Calculated properties

amorphous InGaZnO4 quenched at 270 K/ps, O atom (of a hydroxyl; neighbours Zn at 1.97 Å (which has 5 O), In at 2.13 Å (6 O); H at 0.984 Å; 0.98 Å from the defect) at interstitial H (charge +1; as a hydroxyl; nearest metals Zn at 2.3 Å, In at 2.6 Å, Ga at 2.6 Å, Zn at 2.7 Å and In at 3.0 Å) / HSE06 ΔSCF on r²SCAN geometries (remark: a learned potential made the glass; without the cell's charged background, about 0.2 eV higher per unit of positive charge) / O 1s core-level shift (CLS) from the mean O binding energy in the pristine film: 0.33 eV
amorphous HfO2/amorphous InGaZnO4 heterostructure, O atom (bonded to 1 O at 1.48 Å and 3 Hf at 2.18 to 2.66 Å; 5.3 Å from the defect's centre; 4.0 Å into the amorphous HfO2 from the interface) at an O vacancy with added 2 F (charge +2; 0.9 Å into the amorphous HfO2 from the interface) in a stack / r²SCAN ΔSCF on HSE06 geometries (remark: atoms' shifts narrowly missed their lab check; one small model of the interface; includes a wider rearrangement of the stack; atoms move off their sites; a final state kept from drawing electrons into an empty level; the band offset between the layers probably has the wrong sign) / O 1s core-electron binding energy shift (ΔCEBE), zeroed at the interior average of the amorphous InGaZnO4 film without the defect: 1.87 eV
amorphous ternary oxide containing indium and gallium in a mole ratio of 1 to 1, O atom (neighbours Ga at 1.85 Å (which has 4 O), In at 2.04 Å (4 O), In at 2.14 Å (6 O); H at 2.26 Å; 2.26 Å from the defect) at interstitial H (charge -1; as H on metal; nearest metals Ga at 1.5 Å, In at 1.9 Å, In at 3.1 Å, Ga at 3.2 Å and Ga at 3.2 Å) / LAK ΔSCF on r²SCAN geometries (remark: not checked against measurements; a learned potential made the glass; usually not the lowest form at this charge; without the cell's charged background, about 0.2 eV higher per unit of positive charge) / O 1s core-level shift (CLS) from the mean O binding energy in the pristine film: -0.33 eV
SiO2 on Si(001) (model 3), O atom (bonded to 2 Si at 1.60 to 1.64 Å with an angle of 149°; 3.0 Å from the defect's centre; 4.2 Å into the amorphous SiO2 from the interface) at interstitial H (charge -1; 4.5 Å into the amorphous SiO2 from the interface) in a stack / r²SCAN ΔSCF on HSE06 geometries (remark: atoms' shifts narrowly missed their lab check; one small model of the interface) / ΔBE (O 1s, same atom, with defect minus without): -0.87 eV